Calculated properties

Task: estimate the DFT (LDA) result for wurtzite MgO (space group P63mc) (+5.4% shear strain between [1-100] and [0001]).
Answer: direction-averaged hole mass mh (harmonic mean) 1.006 m0

Q: What does rev-vdW-DF2 give for ScGeBi3S7 (space group P3m1)?
A: The direction-averaged hole mass mh (harmonic mean) is 0.696 m0.

Task: estimate the DFT-PBEsol result for Cu4In3GaO8 (space group P2/m) (at 6 GPa) (remark: doubtful).
Answer: direction-averaged hole mass mh (harmonic mean) 2.699 m0

Q: What does GFN1-xTB (tight binding) give for GeSi2N4 (space group Pm) (-3.6% biaxial strain in the (100) plane, other dimensions held)?
A: The direction-averaged hole mass mh (harmonic mean) is 2.078 m0, the strain energy Es is 41.10 meV/atom and the ⟨σ∥⟩ (tension positive) is -16.59 GPa.

Q: What does DFT-PBEsol give for indium gallium aluminum arsenide (In2Ga4AlAs7) (space group Imm2) (remark: doubtful: the gap is so narrow that the bands may be inverted)?
A: The direction-averaged hole mass mh (harmonic mean) is 0.051 m0.

Q: What does DFT-PBEsol give for wurtzite CdTe (space group P63mc)?
A: The direction-averaged hole mass mh (harmonic mean) is 0.169 m0, the arithmetic mean of the Voigt and Reuss shear moduli is 14.10 GPa, the Hill Young's modulus EH is 38.04 GPa, the elastic tensor component C11 is 61.85 GPa and the elastic tensor component C12 is 34.70 GPa.
Experimentally, CdTe (F-43m) has a shear modulus of 14.2 GPa. Experimentally, CdTe (zincblende, F-43m) has a hole mass of 0.63 m_e (300 K) and a Young's modulus of 37 GPa.

Task: estimate the mBJ result for Sn3SiO8 (space group R-3) (+2.4% (0001) biaxial strain, out-of-plane dimension fixed) (remark: doubtful).
Answer: direction-averaged hole mass mh (harmonic mean) 2.376 m0

Q: What does DFT-PBE give for hafnium zirconium oxide (Hf3ZrO8) (space group Pmm2) (remark: doubtful)?
A: The direction-averaged hole mass mh (harmonic mean) is 1.259 m0.

Q: What does WC give for Ba2AlTaO6 (space group Fm-3m) (remark: doubtful)?
A: The direction-averaged hole mass mh (harmonic mean) is 1.213 m0.

Task: estimate the AM05 result for HfZrGe2O8 (space group I-4) (remark: doubtful).
Answer: direction-averaged hole mass mh (harmonic mean) 1.450 m0

Task: estimate the DFT (r2SCAN) result for Tl2AuCuO2 (space group C2/m).
Answer: direction-averaged hole mass mh (harmonic mean) 1.060 m0, arithmetic mean of the Voigt and Reuss shear moduli 5.04 GPa, Hill Young's modulus EH 14.03 GPa, VRH Poisson's ratio 0.392 and polycrystalline longitudinal sound velocity 1.788 km/s

Q: What does DFT-PBE give for sodium lithium sulfide (NaLiS2) (space group P63/mmc) (+2.25% biaxial strain parallel to (0001))?
A: The direction-averaged hole mass mh (harmonic mean) is 0.809 m0, the strain energy Es is 3.862 meV/atom and the ⟨σ∥⟩ (tension positive) is 1.531 GPa.

Task: estimate the DFT (LDA) result for strontium calcium tin oxide (SrCaSn2O6) (space group P4/mmm) (remark: doubtful).
Answer: direction-averaged hole mass mh (harmonic mean) 1.025 m0

Q: What does DFT (LDA) give for indium gallium aluminum nitride (InGaAl2N4) (space group P-6m2)?
A: The direction-averaged hole mass mh (harmonic mean) is 0.581 m0.

Q: What does DFT-PBEsol give for Al3As2Sb (space group I-4m2)?
A: The direction-averaged hole mass mh (harmonic mean) is 0.207 m0, the arithmetic mean of the Voigt and Reuss shear moduli is 34.91 GPa, the Hill Young's modulus EH is 88.81 GPa, the elastic tensor component C11 is 118.8 GPa and the elastic tensor component C12 is 27.58 GPa.

Task: estimate the TPSS result for a two-dimensional crystal of Sn2GeSe6 (under an in-plane biaxial strain of +6%).
Answer: direction-averaged hole mass mh (harmonic mean) 2.021 m0, strain energy Es 63.50 meV/atom and average in-plane stress (tensile positive) 3.551 N/m